| Formula | Symmetry | Theory | E_form [eV atom⁻¹] |
|---|---|---|---|
| RhF₆ (rhodium hexafluoride) | Pnma | r2SCAN+rVV10 | -1.45 |
| Bi₂RuY₅ | Pnma | r2SCAN+rVV10 | -0.74 |
| Zn₂Ni₅B₂ | Cmce | r2SCAN meta-GGA | -0.24 |
| IrSc₆As₂ | P6̄2m | r2SCAN meta-GGA | -1.01 |
| TlKBr₄ | Pnna | r2SCAN+rVV10 | -1.07 |
| VTiSe₄ | C2/m | r2SCAN+rVV10 | -1.07 |
| TiFe2Ni9 | P4/mmm | r2SCAN meta-GGA | -0.22 |
| NaIrS₂O₈ | C2/m | r2SCAN meta-GGA | -1.38 |
| PbCa₃Po₄ | Pmmm | r2SCAN+rVV10 | -1.29 |
| Ca₂SrBa₆ | Fmmm | r2SCAN meta-GGA | 0.01 |
| ZrSrSi₃O₉ | P6̄c2 | r2SCAN meta-GGA | -3.27 |
| AlMn₄Mo | F4̄3m | r2SCAN meta-GGA | 0.04 |
| Pt₅Pd | P4/mmm | r2SCAN meta-GGA | -0.01 |
| RhMnTlSe₃ | Cmcm | r2SCAN meta-GGA | -0.58 |
| Ni₁₄TiSc | P4/mmm | r2SCAN meta-GGA | -0.16 |
| ponomarevite (Cu₄K₄OCl₁₀) | - | r2SCAN meta-GGA | -1.40 |